With HSE06, we obtain for the (100) surface of Y2O2Te in I4/mmm (3.9 Å film) a theoretical electronic band gap of 2.0 eV.

With PBE, we obtain for a S dopant on a Br site in orthorhombic LaSeBr in No. 62 (12.5% S doping) a lattice parameter a of 7.846 angstrom, a unit cell dimension b of 4.506 angstrom, a cell length c of 9.415 angstrom, a mean distance between the dopant and its 12 nearest neighbours of 3.371 angstrom and a relative change in mean atomic volume of -1.608 %.

Calculations on an ultrathin sheet of trigonal Ga<sub>2</sub>SeS in No. 156 (layer count 2) with PBE+D3(BJ) yield a conduction-band effective mass of 0.18 m_0.

With PBE, we obtain for hexagonal close-packed Re(11-20) surface (film 5.5 angstroms in thickness) a mean nearest-neighbour distance of 2.572 angstrom, a distance between the top and bottom atomic planes of the slab of 3.808 angstrom and a minimum nearest-neighbour distance of 2.572 angstrom.

With r2SCAN, we obtain for an Ag dopant on a Pt site (next to 2 Ge, 4 Pt and 4 Si) in monoclinic Pt<sub>4</sub>GeSi<sub>3</sub> in No. 11 (12.5% Ag doping) a density of states within about 0.4 eV of the Fermi energy of 0.276 states/eV per atom.

Calculations on a Ge dopant on a Si site in thortveitite-type Y<sub>2</sub>Si<sub>2</sub>O<sub>7</sub> (on 1 of 6 sublattice sites) with PBE (remark: doubtful: it includes the strain energy of another functional's geometry) yield a substitution energy E<sub>sub</sub> of 3.9 eV.

Calculations on monoclinic Ag<sub>2</sub>Pt<sub>3</sub>(001) surface in No. 12 (film 9.0 angstroms in thickness) with r2SCAN yield a mean nearest-neighbour distance of 2.730 angstrom, a distance between the top and bottom atomic planes of the slab of 8.164 angstrom and a minimum nearest-neighbour distance of 2.704 angstrom.

Calculations on tetragonal Al<sub>2</sub>NiCo(110) surface in No. 123 (film 6.1 angstroms in thickness) with PBE yield a surface energy of 1.8 J/m².

Calculations on trigonal AlInN<sub>2</sub>(11-20) surface in No. 156 (film 8.3 angstroms in thickness) with PET-MAD-S 1.6 (machine-learned potential) yield a surface energy of 1.5 J/m².

Calculations on monoclinic GaInZn<sub>2</sub>Sc<sub>2</sub>O<sub>8</sub> in No. 8 with PBEsol yield a conduction-band effective mass of 0.26 m_0.

Calculations on rhombohedral GaInLi<sub>3</sub>(11-20) surface in No. 160 (film 4.6 angstroms in thickness) with PET-OMat-S (machine-learned potential) yield a surface energy of 0.6 J/m².

With LDA, we obtain for orthorhombic NiGe(001) surface (film 5.8 angstroms in thickness) (remark: doubtful: it includes the strain energy of another functional's geometry) a surface energy of 1.8 J/m².